Simulation summary

| Crystal | Case | Functional | Remark | Result |
|---|---|---|---|---|
| 8-layer stack of BN in Ab Bc Ca Ab Bc Ca Ab Bc stacking | stacking listed bottom to top, anions in uppercase | r²SCAN+rVV10 | not checked against measurements | difference in mean electrostatic potential at the atomic sites (layer 5 minus layer 4, counted from the bottom) 125.8 mV; interlayer electron transfer from layer 4 up to layer 5 -3.25 ×10¹² cm⁻²; difference in mean electrostatic potential at the atomic sites (layer 6 minus layer 5, counted from the bottom) 125.2 mV; interlayer electron transfer from layer 5 up to layer 6 -3.24 ×10¹² cm⁻²; difference in mean electrostatic potential at the atomic sites (layer 7 minus layer 6, counted from the bottom) 122.2 mV; interlayer electron transfer from layer 6 up to layer 7 -3.21 ×10¹² cm⁻² |
| 5-layer stack of MoS2 in AbA BcB CaC AcA BaB stacking | stacking listed bottom to top, anions in uppercase | r²SCAN+rVV10 | not checked against measurements | difference in mean electrostatic potential at the atomic sites (layer 5 minus layer 4, counted from the bottom) 47.2 mV; interlayer electron transfer from layer 4 up to layer 5 -1.69 ×10¹² cm⁻² |
| a 5-layer stack of WSe2 in AbA CaC AcA BaB AbA stacking | sites lettered from the bottom, anions in capitals | r²SCAN+rVV10 | not checked against measurements | difference in mean electrostatic potential at the atomic sites (layer 5 minus layer 4, counted from the bottom) -6.8 mV; interlayer electron transfer from layer 4 up to layer 5 0.11 ×10¹² cm⁻² |